According to r2SCAN+rVV10 and r2SCAN, I3NbO (space group #5) has an electron-polaron mass m_pol of 7.0 mₑ.